Calculated properties

* tetragonal ZrLi intermetallic (#129): r2SCAN meta-GGA E_f 0.09 eV/atom
* rhombohedral C1 Hf1 N1 Ti1 (#160): rev-vdW-DF2 (remark: doubtful: it includes the strain energy of another functional's geometry) E_f -1.54 eV/atom
* monoclinic Ge1 O8 Si3 (#12): DFT (PBEsol) E_f -2.51 eV/atom
* WMoO6 (P4/mmm): DFT (PBEsol) (remark: doubtful: it includes the strain energy of another functional's geometry) E_f -2.02 eV/atom
* tetragonal C2 Ge1 Pb3 (#119): r2SCAN meta-GGA E_f 1.11 eV/atom
* tetragonal LiAuCl2 (lithium gold chloride) (#123): PET-OMat-S (machine-learned potential) E_f -0.71 eV/atom
* hexagonal MgSnN2 (magnesium tin nitride) (#187): PET-OMat-S (machine-learned potential) E_f -0.24 eV/atom
* W3MoSi8 (C2/m): MACE-MPA-0 (machine-learned potential) E_f -0.40 eV/atom
* tetragonal BaSrHf2O6 (barium strontium hafnium oxide) (#123): DFT (PBE) E_f -3.30 eV/atom
* wurtzite-derived orthorhombic ZnSnN2 (#33): PET-OMat-S (machine-learned potential) E_f -0.02 eV/atom
* SrMn4InO7 (Cmc21): PBE+U E_f -2.07 eV/atom
* rhombohedral MgZnSn2O6 (magnesium zinc tin oxide) (#146): DFT (PBE) E_f -1.79 eV/atom
* tetragonal LaYPt4Pb4 intermetallic (#99): DFT (PBE) E_f -0.40 eV/atom
* orthorhombic Ge2 Hf1 O8 Zr1 (#25): DFT (PBEsol) E_f -2.46 eV/atom
* KSe3Cl (R3m): DFT-LDA E_f -0.43 eV/atom
* wurtzite GaAs: RPBE E_f -0.37 eV/atom [experiment: GaAs (F-43m): formation enthalpy -17 kcal/mol (298 K)]
* hexagonal MoTiN2 (molybdenum titanium nitride) (#187): DFT-LDA E_f -1.36 eV/atom
* monoclinic Ga2 La1 N12 Sc8 Y1 (#12): PET-OMat-S (machine-learned potential) E_f -1.43 eV/atom
* tetragonal Eu6Pd6Si17 (europium palladium silicide) (#121): PBE+U E_f -0.21 eV/atom
* RuFeO2F2 (C2/c): PBE+U E_f -1.76 eV/atom
* TiPt2NiSi4 (Pm): DFT-LDA (remark: doubtful: it includes the strain energy of another functional's geometry) E_f -0.59 eV/atom
* trigonal Ge1 S2 Se8 Sn4 (#156): rev-vdW-DF2 E_f -0.31 eV/atom
* rhombohedral Al1 As1 O3 (#160): PW91 (remark: doubtful: it includes the strain energy of another functional's geometry) E_f -1.95 eV/atom
* trigonal FeCo2Ni intermetallic (#156): MACE-MPA-0 (machine-learned potential) E_f 0.03 eV/atom